Computed values

| Formula | Space group | System | Method | Remark | Equilibrium activation energy of diffusion by Ru vacancies, from its most stable site (Ru-rich) [eV] | Equilibrium activation energy of diffusion by Al vacancies, from its most stable site (Ru-rich) [eV] | Equilibrium activation energy of diffusion by Ru vacancies, from its most stable site (Al-rich) [eV] | Equilibrium activation energy of diffusion by Al vacancies, from its most stable site (Al-rich) [eV] |
|---|---|---|---|---|---|---|---|---|
| Ru2Al3 | I4/mmm | Sb in solid solution, rich limits set by the pure elements or spontaneous vacancies, ignoring other compounds | PBEsol on r2SCAN geometries | the same calculation in r2SCAN missed its lab check; this route is in doubt | 8.44 | 2.98 | 3.97 | 4.10 |
| RuAl (ruthenium monoaluminide) | Pm-3m | Sc in solid solution, rich limits set by the pure elements or spontaneous vacancies, ignoring other compounds | PBEsol on r2SCAN geometries | the same calculation in r2SCAN missed its lab check; this route is in doubt | 5.20 | 5.74 | 2.64 | 8.20 |